Calculated properties

We ran r²SCAN on an In atom (bonded to 6 O; 3.99 Å from the defect) at an O vacancy (charge 0; the missing O was bonded to 1 In and 3 Zn; nearest metals Zn at 1.9 Å, In at 2.2 Å, Zn at 2.3 Å, Zn at 2.3 Å and In at 3.3 Å) in amorphous In-Zn mixed oxide with a molar In-to-Zn ratio of 2:1 (remark: such values missed their lab check, which had only other elements; a learned potential made the glass; includes a lasting rearrangement of the glass) and found that its quadrupole coupling C_Q of ¹¹⁵In is 215 MHz and its field-gradient asymmetry η is 0.68.